With optB86b-vdW, we obtain for BaAg2Ga [R-3m, rhombohedral] a formation energy of -0.26 eV per atom.
With HSE06, we obtain for In3BP2Sb2 [Pm] (remark: doubtful: it includes the strain energy of another functional's geometry) a formation energy of 0.08 eV per atom.
With LDA, we obtain for RbCuMnTe2 [I-4m2, tetragonal] (remark: doubtful: it includes the strain energy of another functional's geometry) a formation energy of -0.24 eV per atom.
With PBEsol, we obtain for NiZnAs [F-43m, cubic] a formation energy of -0.25 eV per atom.
With PBEsol, we obtain for VNbCo6 [P-6m2] a formation energy of -0.17 eV per atom.
Calculations on Y5CoHg4 [P4/mmm, tetragonal] with HSE06 (remark: doubtful: it includes the strain energy of another functional's geometry) yield a formation energy of -0.58 eV per atom.
With MACE-MPA-0 (machine-learned potential), we obtain for Cd2Ge2As3P [C2] a formation energy of -0.10 eV per atom.
Calculations on Zr2FeZn3 [P6_3/mmc, hexagonal] with optB86b-vdW (remark: doubtful: it includes the strain energy of another functional's geometry) yield a formation energy of -0.23 eV per atom.
With rev-vdW-DF2, we obtain for SbSeI [P6_3mc, hexagonal] a formation energy of -0.46 eV per atom. In the lab, SbSeI (Pnma) shows a formation enthalpy of -22.3 kcal/mol (vapour pressure measurement).
Calculations on Sr3Sc2ZrO9 [P-3m1, trigonal] with r²SCAN yield a formation energy of -3.22 eV per atom.
With vdW-DF-C09, we obtain for Cd2Zn2SSe3 [P3m1] a formation energy of -0.60 eV per atom.
Calculations on In2GaP3 [P-4m2, tetragonal] with PET-OMAD-S+D3(BJ) (machine-learned potential) yield a formation energy of -0.21 eV per atom.
With optPBE-vdW, we obtain for Ni3AuCu2Sn2 [Amm2] (remark: doubtful: it includes the strain energy of another functional's geometry) a formation energy of -0.02 eV per atom.
Calculations on PbMgF4 [Cmcm] with PET-MAD-S 1.6 (machine-learned potential) yield a formation energy of -3.21 eV per atom.
With PBEsol, we obtain for Pb3Sc2Cr2As2O5 [I4/mmm, tetragonal] a formation energy of -1.51 eV per atom.
With optB88-vdW, we obtain for Sc3HfN4 [Cmmm, orthorhombic] (remark: doubtful: it includes the strain energy of another functional's geometry) a formation energy of -2.21 eV per atom.